Relaxed structures from a DFT study of Zn on Al's site at the As core of the 30° Shockley partial in AlAs (F-43m)

They can include metastable forms and reference structures, such as a clean host or a free molecule. Learned potentials proposed many of the starting structures, and made any amorphous part.

The defect in the dipole's cell (Al287As288Zn, charge -1), relaxed in r2SCAN:
576
Lattice="21.4726 -19.6914 0.9582 20.3661 19.6914 -0.876 0 0 16.0645" pbc="T T T"
As 12.513 9.424 -0.379
Al 14.849 10.231 -0.255
Al 28.769 10.24 -0.313
As 17.215 6.14 -0.206
As 24.185 6.131 -0.176
Al 19.537 6.949 -0.174
Al 26.497 6.946 -0.232
As 19.513 9.408 -0.187
As 26.465 9.403 -0.235
Al 21.833 10.223 -0.182
As 14.877 12.695 -0.229
Al 17.211 13.51 -0.154
Al 24.15 13.501 -0.176
Al 24.253 3.674 -0.12
As 21.835 12.682 -0.146
As 17.277 15.97 -0.064
As 24.174 15.959 -0.1
Al 15.209 0.398 0.031
Al 22.062 0.398 0.028
Al 19.61 16.806 -0.042
As 12.985 -0.454 0.144
Al 26.906 -2.861 0.223
Al 13.016 -2.889 0.277
As 29.341 -6.949 0.382
As 31.692 -3.595 0.369
Al 10.745 -6.294 0.468
Al 31.671 -6.08 0.472
As 10.783 -3.89 0.476
As 8.403 -7.013 0.595
Al 6.108 -2.894 0.714
Al 34.047 -2.818 0.826
As 6.144 -0.424 0.846
Al 3.912 0.444 0.955
As 41.281 -0.422 1.064
Al 38.981 0.41 1.129
As 34.212 -0.374 1.225
As 4.238 2.888 1.205
Al 6.606 3.678 1.274
As 6.657 6.145 1.373
Al 34.545 3.75 1.476
As 34.585 6.199 1.512
As 11.428 2.817 1.648
As 32.237 3.021 1.634
Al 9.005 6.937 1.552
Al 11.346 10.268 1.607
As 13.709 6.143 1.704
Al 29.954 7.01 1.657
As 29.938 9.454 1.677
As 9.634 -0.594 1.772
Al 13.721 3.674 1.773
Al 27.722 3.682 1.827
As 20.704 6.131 1.841
As 27.662 6.143 1.77
Al 23.021 6.946 1.832
Al 16.034 6.955 1.788
As 16.023 9.417 1.765
As 22.991 9.403 1.822
Al 18.35 10.229 1.819
Al 25.306 10.217 1.782
As 25.298 12.672 1.814
As 30.08 -0.428 1.918
As 18.451 2.86 1.89
As 25.418 2.858 1.893
Al 20.767 3.673 1.902
As 18.366 12.69 1.856
Al 20.689 13.51 1.873
Al 23.064 16.804 1.935
As 23.254 -0.422 2.038
Al 25.559 0.402 2.003
As 20.743 15.97 1.959
As 16.292 -0.411 2.104
Zn 11.82 0.419 2.092
Al 18.591 0.405 2.055
As 18.76 -16.818 2.208
Al 21.076 -15.988 2.169
As 21.145 -13.527 2.247
As 21.077 -3.691 2.181
Al 16.424 -2.865 2.212
Al 23.393 -2.876 2.183
Al 16.527 -12.689 2.308
Al 23.469 -12.709 2.255
As 16.531 -10.235 2.333
As 23.492 -10.247 2.282
Al 18.844 -9.42 2.286
Al 25.82 -9.432 2.325
As 18.821 -6.963 2.269
As 25.812 -6.97 2.296
Al 21.137 -6.148 2.251
As 14.129 -3.699 2.312
As 28.097 -3.687 2.271
Al 30.421 -2.83 2.306
Al 32.213 0.669 2.301
Al 14.178 -6.152 2.353
Al 28.14 -6.146 2.366
Al 9.559 -2.977 2.389
As 30.495 -10.273 2.466
Al 11.894 -9.446 2.466
As 11.88 -7.001 2.499
As 32.84 -6.943 2.512
Al 7.24 -6.203 2.614
Al 35.184 -6.157 2.727
As 7.255 -3.759 2.67
Al 7.534 0.392 2.718
As 35.241 -3.696 2.815
Al 37.595 -2.885 2.91
As 2.844 -0.423 2.974
Al 0.554 0.419 3.033
As 37.819 -0.43 3.114
Al 35.518 0.374 3.214
As 7.823 2.815 3.264
As 35.665 2.856 3.444
Al 33.432 6.998 3.541
Al 10.203 3.591 3.573
As 10.177 6.083 3.592
As 12.512 9.42 3.639
Al 31.143 3.825 3.675
As 31.102 6.258 3.662
Al 12.508 6.94 3.687
Al 28.779 10.248 3.7
As 14.93 2.851 3.819
As 28.887 2.86 3.824
As 17.208 6.13 3.809
As 24.19 6.135 3.837
Al 19.532 6.945 3.843
Al 26.501 6.958 3.781
As 19.514 9.407 3.828
As 26.471 9.415 3.78
Al 14.846 10.234 3.761
Al 21.835 10.225 3.834
As 14.869 12.701 3.79
Al 24.165 13.51 3.839
As 21.945 2.857 3.918
Al 17.256 3.668 3.877
Al 24.252 3.676 3.893
As 21.847 12.687 3.869
Al 17.203 13.511 3.866
As 24.221 15.974 3.914
As 26.687 -0.421 4.045
Al 22.088 0.401 4.034
Al 28.991 0.382 3.963
As 17.26 15.971 3.961
Al 19.591 16.803 3.979
As 19.792 -0.419 4.053
Al 15.05 0.396 4.085
As 22.224 -16.811 4.171
Al 17.601 -15.995 4.23
Al 24.557 -15.985 4.179
As 17.604 -3.695 4.214
As 24.574 -3.697 4.213
Al 19.908 -2.874 4.18
Al 26.896 -2.868 4.246
As 12.743 -0.436 4.205
As 17.669 -13.53 4.3
As 24.629 -13.523 4.266
Al 19.984 -12.706 4.262
Al 26.966 -12.711 4.328
As 20.001 -10.245 4.291
As 26.997 -10.243 4.346
Al 22.322 -9.427 4.287
As 15.352 -6.974 4.343
As 22.306 -6.968 4.267
Al 24.63 -6.154 4.29
Al 17.659 -6.149 4.279
Al 12.96 -2.86 4.317
As 13.069 -10.253 4.442
Al 15.375 -9.425 4.353
As 29.345 -6.944 4.398
As 31.706 -3.586 4.381
Al 29.332 -9.422 4.451
Al 10.689 -6.135 4.489
Al 31.675 -6.076 4.486
As 10.644 -3.652 4.494
As 8.396 -6.993 4.609
Al 6.18 -2.896 4.72
Al 34.085 -2.849 4.829
As 6.442 -0.431 4.809
Al 4.106 0.411 4.941
Al 32.283 0.668 4.891
As 41.214 -0.423 5.094
Al 38.919 0.412 5.165
As 4.27 2.87 5.213
As 34.422 -0.442 5.259
Al 6.624 3.671 5.262
As 6.665 6.139 5.377
Al 34.568 3.755 5.477
As 34.593 6.203 5.53
Al 9.006 6.939 5.56
Al 11.346 10.269 5.622
As 11.394 2.782 5.695
As 32.28 2.999 5.654
As 13.691 6.118 5.724
Al 29.948 7.018 5.687
As 29.936 9.46 5.697
Al 13.732 3.646 5.798
Al 27.712 3.687 5.816
As 27.657 6.147 5.782
Al 16.025 6.941 5.802
Al 23.024 6.945 5.846
As 16.017 9.406 5.778
As 22.992 9.402 5.838
Al 18.346 10.223 5.833
Al 25.306 10.215 5.799
As 25.296 12.669 5.836
As 18.458 2.86 5.901
As 25.41 2.859 5.905
Al 20.773 3.674 5.916
As 20.707 6.132 5.856
As 18.367 12.684 5.868
Al 20.69 13.508 5.884
Al 23.068 16.809 5.936
As 30.276 -0.362 5.961
Al 18.62 0.405 6.04
Al 25.526 0.402 6.034
As 20.748 15.969 5.964
As 16.33 -0.421 6.055
As 23.23 -0.425 6.065
As 18.746 -16.816 6.225
Al 21.065 -15.986 6.187
As 21.075 -3.693 6.203
Al 16.435 -2.875 6.213
Al 23.39 -2.878 6.202
As 21.14 -13.525 6.263
Al 16.533 -12.687 6.324
Al 23.464 -12.701 6.271
As 23.493 -10.24 6.298
Al 18.845 -9.42 6.305
Al 25.823 -9.424 6.343
As 18.82 -6.964 6.291
As 25.82 -6.961 6.312
Al 21.136 -6.149 6.27
As 14.143 -3.723 6.294
As 28.122 -3.666 6.283
Al 30.451 -2.793 6.318
Al 11.686 0.377 6.265
As 16.533 -10.232 6.354
Al 11.894 -9.451 6.449
As 11.882 -7.007 6.443
Al 14.187 -6.172 6.355
Al 28.15 -6.131 6.381
As 30.496 -10.272 6.482
As 32.837 -6.942 6.529
Al 7.238 -6.214 6.641
Al 9.546 -3.008 6.628
As 7.236 -3.769 6.723
Al 35.18 -6.156 6.753
As 35.227 -3.694 6.857
Al 37.58 -2.878 6.938
As 2.874 -0.415 6.917
Al 0.576 0.419 7
Al 7.379 0.434 6.953
As 37.768 -0.419 7.174
As 9.554 -0.603 7.258
Al 35.468 0.434 7.304
As 7.783 2.858 7.3
As 35.664 2.893 7.473
Al 10.174 3.603 7.626
As 10.172 6.087 7.607
Al 33.426 7.005 7.555
Al 31.121 3.761 7.666
As 31.111 6.212 7.668
Al 12.507 6.94 7.706
As 12.512 9.419 7.654
Al 28.77 10.238 7.719
As 14.962 2.856 7.84
As 28.853 2.885 7.83
As 17.214 6.14 7.825
Al 26.497 6.947 7.8
As 19.513 9.408 7.845
As 26.465 9.403 7.798
Al 14.849 10.228 7.776
Al 21.834 10.223 7.85
As 14.877 12.693 7.803
Al 29.027 0.435 7.913
As 21.943 2.855 7.937
Al 17.28 3.682 7.891
Al 24.254 3.674 7.912
As 24.185 6.132 7.855
Al 19.538 6.949 7.858
As 21.836 12.682 7.886
Al 17.21 13.509 7.878
Al 24.151 13.5 7.856
As 24.174 15.959 7.933
As 26.727 -0.411 8.031
As 17.276 15.969 7.968
Al 19.61 16.805 7.991
As 19.761 -0.417 8.08
Al 15.24 0.411 8.072
Al 22.067 0.399 8.061
As 22.23 -16.812 8.178
Al 24.564 -15.987 8.182
As 17.591 -3.692 8.234
As 24.584 -3.691 8.226
Al 19.899 -2.872 8.199
As 12.996 -0.462 8.178
Al 17.608 -15.989 8.254
As 17.672 -13.526 8.319
As 24.631 -13.525 8.273
Al 19.986 -12.705 8.281
Al 26.969 -12.721 8.337
As 20.006 -10.244 8.308
Al 22.325 -9.426 8.304
As 22.312 -6.966 8.283
Al 17.651 -6.148 8.298
Al 24.635 -6.149 8.305
Al 13.021 -2.923 8.318
Al 26.907 -2.861 8.254
As 26.997 -10.251 8.36
Al 15.365 -9.425 8.371
As 15.34 -6.971 8.366
As 29.34 -6.949 8.415
As 31.691 -3.596 8.402
As 13.049 -10.231 8.459
Al 29.33 -9.426 8.466
Al 10.747 -6.304 8.498
Al 31.67 -6.081 8.505
As 10.781 -3.894 8.504
As 8.403 -7.012 8.626
Al 6.109 -2.899 8.743
Al 34.047 -2.819 8.858
As 6.156 -0.426 8.88
Al 3.917 0.443 8.988
As 41.281 -0.423 9.096
Al 38.981 0.41 9.161
As 4.239 2.887 9.238
As 34.211 -0.375 9.257
Al 6.604 3.683 9.303
As 6.655 6.147 9.404
Al 34.545 3.749 9.508
As 34.585 6.198 9.544
Al 9.003 6.933 9.584
Al 11.346 10.265 9.64
As 11.438 2.818 9.697
As 32.237 3.021 9.666
As 13.704 6.137 9.739
Al 29.954 7.009 9.69
As 29.939 9.455 9.709
As 9.601 -0.614 9.79
Al 13.762 3.674 9.814
As 27.662 6.144 9.802
Al 16.036 6.951 9.82
As 16.021 9.413 9.797
Al 25.308 10.219 9.814
As 25.301 12.675 9.847
As 18.455 2.86 9.922
As 25.419 2.859 9.925
Al 20.772 3.675 9.934
Al 27.722 3.683 9.859
As 20.705 6.132 9.874
Al 23.023 6.947 9.864
As 22.993 9.405 9.854
Al 18.349 10.227 9.851
As 18.365 12.688 9.888
Al 20.689 13.509 9.905
As 30.079 -0.428 9.951
Al 25.561 0.402 10.035
As 20.742 15.97 9.991
Al 23.063 16.804 9.968
As 16.307 -0.416 10.137
As 23.257 -0.422 10.07
Al 11.792 0.403 10.099
Al 18.607 0.406 10.087
As 18.76 -16.818 10.24
Al 21.076 -15.988 10.201
As 21.081 -3.693 10.213
Al 16.438 -2.872 10.245
Al 23.397 -2.876 10.215
As 21.144 -13.527 10.279
Al 16.528 -12.692 10.34
Al 23.468 -12.709 10.287
As 23.491 -10.247 10.314
Al 18.845 -9.422 10.318
As 18.824 -6.966 10.301
As 25.811 -6.97 10.328
Al 21.139 -6.149 10.283
As 14.141 -3.708 10.348
As 28.097 -3.687 10.303
Al 30.42 -2.829 10.338
Al 32.212 0.669 10.334
As 16.533 -10.238 10.365
Al 25.819 -9.432 10.357
Al 14.183 -6.165 10.386
Al 28.139 -6.145 10.398
Al 9.571 -3.013 10.433
As 30.495 -10.277 10.499
Al 11.895 -9.449 10.498
As 11.881 -7.002 10.531
As 32.839 -6.945 10.544
Al 7.243 -6.203 10.647
As 7.257 -3.753 10.703
Al 35.184 -6.159 10.759
As 35.24 -3.697 10.847
Al 7.505 0.414 10.77
Al 37.594 -2.886 10.942
As 2.844 -0.422 11.005
As 37.818 -0.431 11.146
Al 0.554 0.419 11.064
Al 35.517 0.374 11.246
As 7.822 2.826 11.299
As 35.665 2.856 11.476
Al 10.197 3.586 11.648
As 10.181 6.075 11.622
Al 33.432 6.997 11.573
Al 31.143 3.824 11.707
As 31.102 6.257 11.695
Al 12.51 6.937 11.727
As 12.512 9.417 11.671
Al 28.78 10.249 11.732
As 17.209 6.131 11.843
Al 26.502 6.959 11.814
As 26.472 9.416 11.812
Al 14.846 10.233 11.795
As 14.868 12.7 11.822
As 14.94 2.854 11.864
As 28.887 2.86 11.856
Al 17.27 3.671 11.914
Al 24.254 3.677 11.925
As 24.191 6.136 11.869
Al 19.534 6.946 11.876
As 19.515 9.407 11.861
Al 21.836 10.226 11.866
As 21.848 12.688 11.901
Al 17.202 13.51 11.898
Al 24.166 13.511 11.872
As 24.221 15.975 11.946
Al 28.992 0.382 11.996
As 21.947 2.858 11.951
As 17.259 15.971 11.993
Al 19.59 16.803 12.011
As 19.799 -0.42 12.086
As 26.688 -0.42 12.078
Al 15.079 0.403 12.113
Al 22.094 0.402 12.066
As 22.224 -16.811 12.203
Al 24.556 -15.984 12.213
As 17.609 -3.698 12.248
As 24.575 -3.697 12.246
Al 19.913 -2.875 12.213
As 12.742 -0.425 12.234
Al 17.601 -15.995 12.263
As 17.669 -13.53 12.333
As 24.628 -13.523 12.297
Al 19.984 -12.707 12.295
As 20.001 -10.245 12.324
Al 22.322 -9.427 12.32
As 22.306 -6.968 12.3
Al 17.662 -6.153 12.311
Al 24.63 -6.154 12.323
Al 12.96 -2.878 12.342
Al 26.896 -2.868 12.279
Al 26.963 -12.709 12.362
As 26.996 -10.242 12.378
Al 15.376 -9.43 12.385
As 15.356 -6.98 12.376
As 29.344 -6.943 12.429
As 31.706 -3.586 12.413
As 13.069 -10.253 12.475
Al 29.331 -9.421 12.481
Al 10.692 -6.141 12.525
Al 31.675 -6.076 12.518
As 10.646 -3.655 12.54
As 8.396 -6.991 12.642
Al 6.179 -2.895 12.758
Al 34.085 -2.849 12.861
As 6.437 -0.429 12.85
Al 32.283 0.668 12.923
Al 4.1 0.413 12.975
As 41.213 -0.424 13.125
Al 38.918 0.413 13.196
As 4.269 2.871 13.245
As 34.422 -0.442 13.291
Al 6.622 3.674 13.31
As 6.665 6.142 13.408
Al 34.568 3.755 13.509
As 34.593 6.203 13.563
Al 9.006 6.941 13.593
As 11.391 2.784 13.744
As 32.28 2.999 13.687
Al 29.948 7.018 13.719
As 29.936 9.461 13.729
Al 11.346 10.27 13.654
Al 13.733 3.646 13.847
Al 27.712 3.687 13.849
As 13.692 6.118 13.761
As 27.657 6.147 13.815
Al 16.025 6.941 13.838
As 16.017 9.406 13.811
Al 25.306 10.215 13.832
As 18.461 2.861 13.938
As 25.41 2.859 13.938
Al 20.775 3.675 13.949
As 20.708 6.132 13.889
Al 23.024 6.945 13.878
As 22.992 9.403 13.87
Al 18.346 10.223 13.866
As 18.367 12.684 13.9
As 25.295 12.669 13.869
Al 20.69 13.508 13.916
As 30.276 -0.362 13.993
As 20.747 15.969 13.996
Al 23.067 16.81 13.969
As 16.332 -0.422 14.085
As 23.23 -0.424 14.099
Al 18.621 0.406 14.068
Al 25.526 0.402 14.067
Al 21.065 -15.986 14.219
As 21.075 -3.693 14.237
Al 16.433 -2.875 14.241
Al 23.39 -2.877 14.235
As 18.745 -16.816 14.258
As 21.14 -13.525 14.296
Al 23.464 -12.7 14.304
As 23.493 -10.239 14.331
Al 18.845 -9.42 14.338
As 18.82 -6.963 14.325
As 25.82 -6.96 14.345
Al 21.136 -6.149 14.303
As 14.141 -3.721 14.322
As 28.123 -3.666 14.316
Al 11.667 0.38 14.339
Al 16.533 -12.687 14.357
As 16.533 -10.233 14.388
Al 25.822 -9.424 14.376
Al 14.187 -6.17 14.383
Al 28.15 -6.131 14.413
Al 30.451 -2.793 14.35
As 30.496 -10.271 14.51
Al 11.894 -9.451 14.482
As 11.883 -7.008 14.479
As 32.837 -6.941 14.56
Al 7.238 -6.213 14.676
Al 9.54 -2.997 14.677
Al 35.18 -6.156 14.786
As 7.234 -3.77 14.757
As 35.227 -3.694 14.889
As 2.868 -0.414 14.948
Al 37.58 -2.878 14.97
Al 0.573 0.42 15.031
Al 7.381 0.439 14.996
As 37.769 -0.419 15.206
As 9.541 -0.605 15.309
Al 35.468 0.435 15.336
As 7.79 2.863 15.335
As 35.664 2.893 15.505
As 10.17 6.101 15.632
Al 33.426 7.006 15.587
Al 10.187 3.617 15.694
Al 31.121 3.761 15.698
As 31.111 6.212 15.7
Al 12.505 6.946 15.743
Al 29.027 0.435 15.946
As 14.958 2.853 15.878
As 28.853 2.885 15.862
Al 17.271 3.681 15.925
As 21.943 2.855 15.971
As 19.755 -0.416 16.113
As 26.726 -0.411 16.065
As 22.229 -16.811 16.21
Al 24.563 -15.986 16.216
Al 19.894 -2.871 16.23
Al 17.608 -15.988 16.287
As 24.632 -13.525 16.304
Al 19.986 -12.704 16.314
As 20.006 -10.243 16.341
Al 22.325 -9.425 16.337
As 22.311 -6.966 16.316
Al 17.647 -6.144 16.33
Al 24.635 -6.149 16.338
As 17.585 -3.688 16.267
As 24.583 -3.691 16.259
As 17.672 -13.525 16.352
Al 26.97 -12.721 16.373
As 26.997 -10.251 16.392
Al 15.363 -9.421 16.403
As 15.336 -6.966 16.398
As 13.049 -10.231 16.492
Al 29.331 -9.426 16.497
